PtCoMn2N [No. 123] by r2SCAN => net magnetization 0.00 μB/atom
Pt3PdSrB [No. 191] by r2SCAN => strontium 4d density of states at the Fermi energy per eV per strontium atom 0.16, palladium 4d density of states at the Fermi energy per eV per palladium atom 0.46, platinum 5d density of states at the Fermi energy per eV per platinum atom 0.35, boron 2p density of states at the Fermi energy per eV per boron atom 0.20
HfTiSb [Pnma] by r2SCAN => average partial charge on hafnium by Bader partitioning 1.11 e, average partial charge on titanium by Bader partitioning 0.81 e, average partial charge on antimony by Bader partitioning -1.92 e
Y12Rh6In [Im-3] by r2SCAN => electron population outside the atomic regions per formula unit 1.30